Calculated properties

otherwise clean GaAs(001)-c(4×4)β, reaction H* → H(g) (desorption of a radical) at a surface As atom, a neighbouring As bears nothing, the dimer is the middle one of its block, 1.28 nm² cell
functional: HSE06-D3(BJ)//r2SCAN+rVV10
remark: not checked against measurements; includes a rearrangement of the surface; the surface rearranged as it relaxed
desorption energy: 1.68 eV

AlN(0001)-2×2, N adatom structure, H-covered, reaction H* → H(g) (desorption of a radical) at a surface N adatom, lateral cell area of 1.00 nm²
functional: ωB97M-V//r2SCAN+rVV10
remark: not checked against measurements
desorption energy: 5.34 eV

H-precovered 4H-SiC(0001) surface with bilayer steps, bare only where the reaction needs open sites, reaction SiH3* → SiH3(g) (desorption of a radical) at a surface C atom at a step's edge, with an H-terminated C neighbour, 2.62 nm² supercell
functional: rev-vdW-DF2//r2SCAN+rVV10
remark: not checked against measurements
desorption energy: 3.40 eV

otherwise H-covered diamond(001)-2×1, reaction CH3* → CH3(g) (desorption of a radical) at a surface C atom, with an H-terminated C neighbour, 1.01 nm² supercell
functional: r2SCAN+rVV10
remark: not checked against measurements
desorption energy: 3.77 eV